Task: estimate the r2SCAN on r2SCAN+rVV10 geometries result for 2H-WSe₂ (P63/mmc) substitutionally doped with oxygen to 6.7×10²⁰ cm⁻³ (2.08% of the selenium sites) (bulk layered crystal, periodic array of neutral dopants, at the undoped r2SCAN+rVV10 lattice, no spin-orbit coupling) (remark: not checked against measurements).
Answer: host-band free-carrier count per dopant 0.00

Q: What does TASK on r2SCAN geometries give for oxygen-doped AlAs (F-43m) with a dopant concentration of 6.8×10²⁰ atoms/cm³ (3.12% of the arsenic replaced) (periodic array of neutral dopants, at the undoped r2SCAN lattice, site symmetry 3m, no spin-orbit coupling) (remark: not checked against measurements; one dopant per cell can't show mixed charge states)?
A: The host-band free-carrier count per dopant is 0.00.

Task: estimate the TASK on r2SCAN geometries result for C2/m β-Ga₂O₃ with 8.33% As-for-Ga substitution (3.2×10²¹ dopants per cm³) (periodic array of neutral dopants, site beside 6 O, at the undoped r2SCAN lattice, site symmetry m, no spin-orbit coupling) (remark: not checked against measurements; one dopant per cell can't show mixed charge states).
Answer: host-band free-carrier count per dopant 0.00

Q: What does TASK on r2SCAN geometries give for antimony-doped GaAs (F-43m) with a dopant concentration of 3.4×10²⁰ atoms/cm³ (1.56% of the arsenic replaced) (periodic array of neutral dopants, at the undoped r2SCAN lattice, no spin-orbit coupling) (remark: not checked against measurements)?
A: The host-band free-carrier count per dopant is 0.00.

Task: estimate the TASK on r2SCAN+rVV10 geometries result for 2H-MoSe₂ (P63/mmc) substitutionally doped with osmium to 6.7×10²⁰ cm⁻³ (4.17% of the molybdenum sites) (bulk layered crystal, periodic array of neutral dopants, at the undoped r2SCAN+rVV10 lattice, site symmetry mm2, no spin-orbit coupling) (remark: not checked against measurements; another form is close in energy, and other methods may prefer it; one dopant per cell can't show mixed charge states).
Answer: host-band free-carrier count per dopant 0.00

Task: estimate the TASK on r2SCAN geometries result for InGaZnO4 (R3m) with Pb on 25% of the Zn sites (3.1×10²¹ cm⁻³) (crystal with Ga and Zn in separate layers, periodic array of neutral dopants, at the undoped r2SCAN lattice, site symmetry m, no spin-orbit coupling) (remark: not checked against measurements; the host is distorted throughout the cell; one dopant per cell can't show mixed charge states).
Answer: host-band free-carrier count per dopant 0.00

Q: What does TASK on r2SCAN geometries give for Fd-3m diamond doped to a level of 1.4×10²¹/cm³ by replacing 0.781% of its C with Te (periodic array of neutral dopants, at the undoped r2SCAN lattice, site symmetry 3m, no spin-orbit coupling) (remark: not checked against measurements; another form is close in energy, and other methods may prefer it; one dopant per cell can't show mixed charge states)?
A: The host-band free-carrier count per dopant is 0.00.

Task: estimate the r²SCAN result for R-3c α-Ga₂O₃ with 1.56% In_Ga (In concentration 6.5×10²⁰ cm⁻³) (periodic array of neutral dopants, at the undoped r2SCAN lattice, no spin-orbit coupling) (remark: not checked against measurements).
Answer: host-band free-carrier count per dopant 0.00